Simulation summary

amorphous SiO2 with 4.1 OH per nm², inhibitor layer of dichlorodimethylsilane (bound by SiMe2Cl2 + H* → SiC2H6Cl* + HCl), 1.45 nm² cell / ωB97M-V//r2SCAN+rVV10 (remark: r2SCAN+rVV10 missed its lab check on layers' densities and losses; one patch of a glass that a learned potential made; the slab has a lower form; this layer may not form) / saturation density of molecules, until sites are exhausted or further molecules bind over 0.7 eV more weakly than the first: 3.4 molecules per nm²
amorphous Al2O3 with 7.2 OH per 100 Å² of surface, inhibitor layer of FC6H4NH2 (bound by FC6H4NH2 + OH* → C6H5NF* + H2O), 1.11 nm² cell / rev-vdW-DF2//r2SCAN+rVV10 (remark: r2SCAN+rVV10 missed its lab check on layers' densities and losses; one patch of a glass that a learned potential made; the full layer is unfavourable at 200 °C and 100 Pa; the slab has a lower form) / saturation density of molecules, until sites are exhausted or further molecules bind over 0.5 eV more weakly than the first: 3.6 molecules per nm²